Computed values

| Compound | Symmetry | Functional | Result |
|---|---|---|---|
| monoclinic ScGaAl2N4 | Cm, no. 8 | SevenNet-l3i5+D3(BJ) (machine-learned potential) | atomic volume 11.6 Å³ per atom |
| TaWPd6 | Cmmm | HSE06 | bulk modulus K 244 GPa |